{"formula": "reactant complex of the gas-phase reaction Ru(cyclo[CHCHCHCHN])(EtCp) + Si(OH)4 → Ru(cyclo[CHCHCHCHN])(OSi(OH)3) + EtCpH", "case": "singlet; second reactant: a molecular model of a silanol, in a model with no Si-H; surface modeled: silica; EtCpH: 1-ethylcyclopentadiene", "xc": "ωB97X-D3(BJ)", "Ru-C internuclear distance for the bond broken in going from reactants to products [angstrom]": 2.15, "MBO(Ru–C) for the bond broken during the reaction": 2.57, "H-O internuclear distance for the bond broken in going from reactants to products [angstrom]": 0.97, "MBO(H–O) for the bond broken during the reaction": 0.90, "ruthenium–oxygen distance for the bond that the reaction forms [angstrom]": 3.66, "Mayer bond order (MBO) of the Ru–O bond created during the reaction": 0.00}
{"formula": "Σ = 17 [11̄0](223) symmetrical tilt boundary in diamond cubic carbon", "xc": "hybrid DFT (HSE06)", "remark": "not checked against measurements; a lower structure may exist", "grain-boundary energy, γGB [J m⁻²]": 2.628}
{"formula": "a-InGaZnO (In:Ga:Zn = 2:1:1)", "case": "O atom (bonded to 1 In, 1 Ga and 1 Zn at 1.81 to 2.06 Å), defect-free, quenched sample 2", "xc": "DFT (r2SCAN)", "remark": "such values missed their lab check; a learned potential made the glass", "nuclear quadrupole coupling constant C_Q of ¹⁷O [MHz]": 4.06, "electric field gradient asymmetry parameter": 0.54}
{"formula": "hydroxylated monoclinic ZrO2(-111), with 4.5 bridging OH per nm²", "case": "(cyclopentadienyl)trimethoxohafnium adsorbed, 1.33 nm² cell", "xc": "transition-state theory on ωB97M-V//r2SCAN+rVV10", "remark": "not checked against measurements; includes a rearrangement of the surface", "Arrhenius Ea for molecular desorption at 250 °C [eV]": 3.63, "log10 of the rate constant for non-dissociative desorption in s⁻¹ at 150 °C": -19.4, "log10 of the rate constant for non-dissociative desorption in s⁻¹ at 250 °C": -11.1, "log10 of the rate constant for non-dissociative desorption in s⁻¹ at 350 °C": -5.5, "log10 of the rate constant for non-dissociative desorption in s⁻¹ at 450 °C": -1.5}
{"formula": "Al₃Ta(110) slab with one Sn atom substituted at the Ta site 4.0 Å below its Al-terminated surface", "case": "Sn relaxes off the site", "xc": "rev-vdW-DF2", "remark": "this method missed its lab check on pure metals", "impurity formation energy E_form for Sn in place of Ta, relative to the elemental solids α-Sn and Ta [eV]": 2.66}
{"formula": "gas-phase reaction SiH3N(C(CH3)(NCH(CH3)2))(CH(CH3)2) → CH3CH(CH3)NC(CH3)NC(CH3)CH3 + SiH4", "xc": "optB88-vdW//PBE0-D3(BJ)", "remark": "not checked against measurements", "molar enthalpy of reaction at 298 K [kJ/mol]": 116.5}
{"formula": "Mo(110) with 8.0 O per nm² on its terrace", "case": "etch step *MoO2 + *O → MoO3(g) (the Mo is an adatom, and takes O from the terrace), 1.12 nm² cell", "xc": "RPBE//r2SCAN+rVV10", "remark": "not checked against measurements", "overall reaction energy to the desorbed products [eV]": 3.20, "ΔEr for forming the adsorbed products, before they desorb [eV]": 0.35, "energy change on desorption of the gaseous product [eV]": 2.85, "ΔE_rxn with the product adsorbed in its lowest-energy form found [eV]": -0.04, "desorption energy of the gaseous product from its lowest adsorbed form found [eV]": 3.25}
{"formula": "beta-silicon nitride", "sg": "P6₃/m", "case": "Si vacancy defect, charge -4, atom: Si with 4 N at 1.58 to 1.81 Å, part of the defect", "xc": "HSE06 ΔSCF on r2SCAN geometries", "remark": "such values missed their lab check; the frozen core may make Si's shifts 10 to 20% too large", "Si 2p binding energy shift with respect to the pristine bulk [eV]": -2.91}
{"formula": "amorphous In-Ga-Zn oxide (In:Ga:Zn = 2:1:2)", "case": "In atom (neighbours O at 2.13, 2.13, 2.16, 2.21, 2.21 and 2.42 Å; nearest metal In at 3.16 Å; 4.59 Å from the defect) at an O vacancy (charge +1; the missing O was bonded to 1 In, 1 Ga and 1 Zn; nearest metals Zn at 1.8 Å, In at 1.9 Å, Ga at 2.4 Å, Zn at 3.0 Å and In at 3.3 Å)", "xc": "LAK on r2SCAN geometries", "remark": "a learned potential made the glass; this form is never the stable one in HSE06", "atomic s spin population ρs in the PAW sphere [electrons]": 0.002, "p component of the local spin magnetization in the PAW sphere [electrons]": 0.001, "local d spin magnetization in the PAW sphere [electrons]": 0.001}
{"formula": "NiSi", "sg": "Pnma", "case": "free-standing 3 nm thick (010) film, 18 atomic layers, 300 K, current along [100]", "xc": "RPBE on rescaled r2SCAN geometries", "remark": "not checked against measurements", "ballistic electrical conductance per unit transverse length [G₀/nm]": 21.8, "ballistic conductance per unit cross-sectional area [×10¹⁵ S/m²]": 0.553, "Sharvin conductance per unit area relative to the bulk value": 0.868, "σ/σ_bulk (same constant τ)": 0.690}
{"formula": "the gas-phase ion-pair formation e⁻ + BH → B⁺ + H⁻ + e⁻", "xc": "B2GP-PLYP-D3(BJ)//ωB97X-D3(BJ)", "remark": "not checked against measurements", "0 K thermochemical threshold energy [eV]": 11.35}
{"formula": "the gas-phase dissociation AsH2(OtBu)⁻ → AsH2⁻ + OtBu", "xc": "ωB97M-V//ωB97X-D3(BJ)", "remark": "not checked against measurements; the ion is at best metastable", "dissociation energy at 0 K [eV]": 1.30}
{"formula": "amorphous indium-zinc oxide (2:1 In:Zn)", "case": "O atom (of a hydroxyl; neighbours In at 2.19 Å (which has 5 O), In at 2.25 Å (6 O), In at 2.42 Å (6 O); H at 0.979 Å; 0.98 Å from the defect) at an O vacancy holding two H (charge +2; as one H on metal and a hydroxyl; the missing O was bonded to 4 In; nearest metals In at 2.1 Å, In at 2.2 Å, In at 2.7 Å, In at 3.1 Å and In at 3.5 Å)", "xc": "DFT (r2SCAN)", "remark": "not checked against measurements; a learned potential made the glass; without the cell's charged background, about 0.2 eV higher per unit of positive charge; with the core hole its sign may differ", "initial-state ΔBE(O 1s) vs. the O mean in the defect-free film [eV]": 0.62, "O 1s BE shift (initial state only, same atom, defective minus pristine) [eV]": 1.29}
{"formula": "CsCu₄S₃", "sg": "P4/mmm", "case": "r2SCAN structure", "xc": "hybrid DFT (HSE06)", "G/A (ballistic) across (001) [×10¹⁵ S/m²]": 0.0457, "G/A (ballistic) across (100) [×10¹⁵ S/m²]": 0.300, "G/A (ballistic) across (110) [×10¹⁵ S/m²]": 0.290, "G/A (ballistic) across (101) [×10¹⁵ S/m²]": 0.279, "G/A (ballistic) across (111) [×10¹⁵ S/m²]": 0.279}
{"formula": "ZnTe", "sg": "F-43m", "case": "interstitial Cu at the intrinsic stacking fault on (111), charge +1", "xc": "PBEsol on r2SCAN geometries", "remark": "not checked against measurements", "minimum segregation energy over sites in the planar fault, for the side of the polar fault on which the defect has the lower energy, negative if bound to the fault [eV]": -0.048}
{"formula": "a 3-layer stack of MoSe2 in AbA BcB AbA stacking", "case": "sites lettered from the bottom, anions in capitals", "xc": "r2SCAN+rVV10", "remark": "not checked against measurements", "CBM weight on layer 2 from the bottom [%]": 43, "CBM weight on layer 3 from the bottom [%]": 29}